Task: estimate the r2SCAN meta-GGA result for monoclinic BaY3Ir in P21/m.
Answer: volume 33.1 Å3/atom

Task: estimate the r2SCAN meta-GGA result for Ba2Sr3Ge4 in P21/c.
Answer: N_5d(E_F) of Ba in states/(eV·Ba atom) 0.40, N_4d(E_F) of Sr in states/(eV·Sr atom) 0.42, N_4s(E_F) of Ge in states/(eV·Ge atom) 0.004 and N_4p(E_F) of Ge in states/(eV·Ge atom) 0.73

Q: What does r2SCAN meta-GGA give for orthorhombic Rh3Te2 in Cmcm?
A: The resistivity × MFP, worst axis is 24.6 ×10⁻¹⁶ Ω m².

Q: What does r2SCAN meta-GGA give for ThCr2Si2-type NdCo2P2?
A: The NN Co–P separation is 2.23 angstrom and the NN Nd–P separation is 3.07 angstrom.

Q: What does r²SCAN+SOC give for α-Bi2B8O15?
A: The r2SCAN band gap with spin-orbit coupling is 4.39 eV.

Task: estimate the r2SCAN meta-GGA result for monoclinic La8CoNi2Rh in P2/m.
Answer: NN La–Co separation 2.70 angstrom, NN La–Ni separation 2.75 angstrom and NN La–Rh separation 2.83 angstrom

Q: What does r²SCAN+rVV10 give for monoclinic Ba2Ti3Se8 in C2/m?
A: The heat of formation is -1.56 eV atom⁻¹.

Q: What does r2SCAN meta-GGA give for monoclinic MnCo4Sn6 in Cm?
A: The g(E_F) is 0.43 per eV per atom.